Calculated properties

| formula | symmetry | method | result |
|---|---|---|---|
| ZrTi2S6 | C2/m | r2SCAN+D4 | net spin moment 0.00 μ_B/atom |
| Y2PdIn | Fm-3m | r²SCAN | density 6.85 g cm⁻³; energy relative to competing phases 106 meV atom⁻¹; cohesive energy per atom 4.38 eV atom⁻¹; Fermi-level density of states 0.73 per eV per atom |